Computed values

When the etch step F2(g) → F (on 1 O) + F (on 1 Ti) (F2 breaking its F-F bond) on clean TiO2 anatase (101) (simulation cell of 1.16 nm²) is calculated with r2SCAN+rVV10, the zero-point vibrational energy (ZPVE) correction to the barrier height from the adsorbed state is -0.01 eV, the transition-state ZPVE relative to that of the separated reactants is 0.01 eV, the zero-point energy correction to the adsorption energy prior to reaction is 0.01 eV and the change in zero-point energy from the separated reactants to the product is 0.03 eV.
When the reaction O-H* + Y(MeCp)3 → O-Y(MeCp)2* + MeCpH (first ligand exchange) on hydroxylated α-Al2O3(0001), with 15.3 bridging OH per nm² (1.37 nm² cell) is calculated with r2SCAN+rVV10, the ZPE contribution to E_a (from the adsorbed state) is -0.17 eV, the vibrational zero-point contribution to the saddle-point energy relative to the reactants at infinite separation is -0.20 eV and the zero-point vibrational energy (ZPVE) correction to the energy of reaction, from separated reactants to separated products is -0.06 eV.
We ran r2SCAN+rVV10 on the reaction O-Zr(MeCp)2(OMe)* + O3 → O-Zr(MeCp)(OMe)(MeCpO3)* (oxidant's insertion; following O-H* + Zr(MeCp)2Me(OMe) → O-Zr(MeCp)2(OMe)* + CH4; the grafted Zr is bonded to one O of the surface) on silanol-terminated SiO2(101) in the α-cristobalite structure, α_OH = 4.9 OH/nm² (single silanols only) (A = 1.63 nm² per surface cell) and found that its ZPE(TS) − ZPE(adsorbed state) is 0.00 eV, its change in the transition-state energy on including ZPE, versus separated reactants is 0.05 eV, its ZPE correction to the adsorption energy of the unreacted adsorbed state is 0.08 eV and its zero-point vibrational energy (ZPVE) correction to the reaction energy of the product relative to the separated reactants is 0.12 eV.
When the reaction Si3H8(g) → SiH(SiH3)2* + H* (dissociative adsorption; SiH(SiH3)2 goes to the Si adatom and H to the Si rest atom) at an adatom and the nearest rest atom (bare Si and bare Si) on clean Si(111)-(2×2) adatom reconstruction (in-plane supercell area of 1.54 nm²) is calculated with r2SCAN+rVV10, the ZPE contribution to E_a (from the adsorbed state) is -0.07 eV, the vibrational zero-point contribution to the saddle-point energy relative to the reactants at infinite separation is -0.07 eV, the ZPE correction to the pre-reaction adsorption energy is 0.00 eV and the zero-point energy correction to ΔE_rxn (separated reactants → product) is 0.05 eV.